| Crystal | Symmetry | Functional | Result | experiment |
|---|---|---|---|---|
| cubic Pd3Bi2S2 | I213 | r²SCAN | density 9.02 g/cm3; energy above the convex hull of competing phases -2 meV/atom; cohesive energy E_c 3.64 eV atom⁻¹; total DOS at the Fermi energy 0.22 per eV per atom | - |
| hexagonal TiVGaN | P63mc | r²SCAN | density 6.16 g/cm3; energy above the convex hull of competing phases 29 meV/atom; cohesive energy E_c 5.34 eV atom⁻¹; total DOS at the Fermi energy 0.33 per eV per atom | - |
| tetragonal Cu2MgSnS4 | I-42m | r²SCAN | density 4.01 g/cm3; energy above the convex hull of competing phases 19 meV/atom; cohesive energy E_c 3.80 eV atom⁻¹ | - |
| tetragonal SrMg2H6 | P4/mmm | r²SCAN | density 2.07 g/cm3; energy above the convex hull of competing phases 2 meV/atom; cohesive energy E_c 2.55 eV atom⁻¹ | - |
| Y2Co3P4 | P-4m2 | r²SCAN | density 5.94 g/cm3; energy above the convex hull of competing phases 53 meV/atom; cohesive energy E_c 5.04 eV atom⁻¹; total DOS at the Fermi energy 0.37 per eV per atom | - |
| Ir2O3 | R-3c | r²SCAN | density 13.06 g/cm3; energy above the convex hull of competing phases 373 meV/atom; cohesive energy E_c 5.01 eV atom⁻¹ | - |
| CaWO4 | I41/a | r²SCAN | density 6.13 g/cm3; energy above the convex hull of competing phases -135 meV/atom; cohesive energy E_c 6.44 eV atom⁻¹ | density = 6.12 g/cm³ (scheelite, X-ray density) |
| rhombohedral La4Pd3Sn4 | R3 | r²SCAN | density 7.60 g/cm3; energy above the convex hull of competing phases 198 meV/atom; cohesive energy E_c 4.51 eV atom⁻¹; total DOS at the Fermi energy 0.69 per eV per atom | - |
| Cu3Ti-type Cu3Sn | - | r²SCAN | density 9.16 g/cm3; energy above the convex hull of competing phases 32 meV/atom; cohesive energy E_c 3.70 eV atom⁻¹; total DOS at the Fermi energy 0.26 per eV per atom | density = 8.9 g/cm³ (orthorhombic Cu3Ti type) |
| marcasite-type FeP2 | Pnnm | r²SCAN | density 5.19 g/cm3; energy above the convex hull of competing phases -37 meV/atom; cohesive energy E_c 4.25 eV atom⁻¹ | density = 5.07 g/cm³ (X-ray) |
| Hf3TiC4 | Pm-3m | r²SCAN | density 10.95 g/cm3; energy above the convex hull of competing phases 47 meV/atom; cohesive energy E_c 7.79 eV atom⁻¹; total DOS at the Fermi energy 0.12 per eV per atom | - |
| rhombohedral Zr3Co8Cu | R-3m | r²SCAN | density 8.34 g/cm3; energy above the convex hull of competing phases 56 meV/atom; cohesive energy E_c 5.06 eV atom⁻¹; total DOS at the Fermi energy 0.91 per eV per atom | - |
| GeSb2Te4 | R3m | r2SCAN+D4 | density 6.22 g/cm3; energy above the convex hull of competing phases 18 meV/atom | GeSb2Te4 (stable, layered, R-3m): density = 6.467 g/cm³ (calculated from lattice parameters) |
| NdScO3 | Pnma | r²SCAN | density 6.07 g/cm3; energy above the convex hull of competing phases -47 meV/atom | density = 6.122 g/cm³ (perovskite, from unit-cell volume) |
| rhombohedral Ba3Bi2O8 | R-3m | r2SCAN+rVV10 | density 6.71 g/cm3; energy above the convex hull of competing phases 117 meV/atom; cohesive energy E_c 4.63 eV atom⁻¹ | - |
| tetragonal ZrTiSb | I4/mmm | r²SCAN | density 6.99 g/cm3; energy above the convex hull of competing phases -47 meV/atom; cohesive energy E_c 5.04 eV atom⁻¹; total DOS at the Fermi energy 0.43 per eV per atom | - |
| Li8TiO6 | P63cm | r²SCAN | density 2.34 g/cm3; energy above the convex hull of competing phases 9 meV/atom; cohesive energy E_c 4.63 eV atom⁻¹ | - |
| orthorhombic CrGa4 | Pnnm | r²SCAN | density 6.23 g/cm3; energy above the convex hull of competing phases 120 meV/atom; cohesive energy E_c 2.95 eV atom⁻¹; total DOS at the Fermi energy 0.34 per eV per atom | - |
| monoclinic K2Mn2Si3O9 | Pc | r²SCAN | density 3.08 g/cm3; energy above the convex hull of competing phases -12 meV/atom; cohesive energy E_c 5.61 eV atom⁻¹ | - |
| hexagonal LaPt6Ga4 | P-6m2 | r²SCAN | density 14.32 g/cm3; energy above the convex hull of competing phases -6 meV/atom; cohesive energy E_c 5.36 eV atom⁻¹; total DOS at the Fermi energy 0.46 per eV per atom | - |
| orthorhombic LaCu | Pnma | r²SCAN | density 6.81 g/cm3; energy above the convex hull of competing phases -9 meV/atom; total DOS at the Fermi energy 0.55 per eV per atom | - |
| monoclinic YScO2(O2) | Cm | r²SCAN | density 4.67 g/cm3; energy above the convex hull of competing phases 76 meV/atom; cohesive energy E_c 6.40 eV atom⁻¹ | - |
| LaHgGa | P63mc | r²SCAN | density 8.95 g/cm3; energy above the convex hull of competing phases 15 meV/atom; total DOS at the Fermi energy 0.07 per eV per atom | - |
| MgP4 | P21/c | r²SCAN | density 2.49 g/cm3; energy above the convex hull of competing phases -111 meV/atom; cohesive energy E_c 3.45 eV atom⁻¹ | density = 2.56 g/cm³ (CdP4 type, powder, directly measured density) |